Simulation summary

Calculations on AgCuCdSnSe4 (space group I-4) with HSE yield a calculated energy band gap of 0.74 eV.